Computed values

DFT (r2SCAN) predicts that Ir$_{3}$RhIn$_{4}$(100) (I4/mmm, #139) (9.1 Å thick) has an electronic density of states near the Fermi level (within about 0.2 eV) of 0.480 states/eV per atom.
DFT (r2SCAN) predicts that HfRhSi(001) (Pnma, #62) (11.1 Å thick) has an electronic density of states near the Fermi level (within about 0.2 eV) of 0.736 states/eV per atom.